compound, symmetry, system, method, quadrupole coupling eQVzz/h of ²⁷Al [MHz], net spin on the atom (in its Voronoi cell) [electrons]
wurtzite AlN, #186, "Be(Al)-S(N), charge +1, spin 1/2, about Cs symmetry, nucleus: Al with 4 N at 1.87 to 1.90 Å, 1.9 Å from the atom with the most spin, mean of 2 alike", DD-PBE0 on HSE06 geometries, 4.93, -0.001
corundum (Al2O3), -, "point defect Ta(i), charge 0, spin 1/2, about C1 symmetry, nucleus: Al with 5 O at 1.78 to 2.06 Å, 2.31 Å from the atom with the most spin", PBEsol on HSE06 geometries, -12.0, 0.014